Task: estimate the DFT-PBEsol result for La2Se3 (No. 15).
Answer: lowest optical phonon at the zone centre (negative if imaginary) 52.18 cm⁻¹, mean lattice thermal conductivity at 300 K 1.960 W/(m K) and mean lattice thermal conductivity at 300 K with a single isotope of each element 1.973 W/(m K)

Task: estimate the DFT-PBEsol result for FePtF6 (No. 148).
Answer: lowest optical phonon at the zone centre (negative if imaginary) 110.5 cm⁻¹